| Compound | Space group | Case | Theory | E_form [eV atom⁻¹] | experiment |
|---|---|---|---|---|---|
| LiLaCdSbAs | Pmmm | 1 + 1 superlattice | PET-OMAD-S (machine-learned potential) | -0.65 | - |
| Ta4AsP3 | Cm | - | MACE-MPA-0 (machine-learned potential) | -0.78 | - |
| In2NaLiO2 | P4/mmm | 2 + 2 superlattice | DFT-PBE | -0.97 | - |
| SnSiGe2 | P3m1 | - | PET-OMAD-S (machine-learned potential) | 0.08 | - |
| Mo4NiPtAg2 | Pmm2 | m/n superlattice, m = 1, n = 1 | DFT-PBE | 0.23 | - |
| antifluorite Mg2Ge | Fm-3m | - | DFT-PBEsol | -0.28 | formation enthalpy -0.398 eV/atom |
| PtPdGe2 | Pmc21 | - | PET-OMat-S (machine-learned potential) | -0.46 | - |
| tetragonal tungsten silicide | I4/mmm | - | DFT-PBEsol | -0.44 | formation enthalpy -22.168 kcal/mol (298 K) |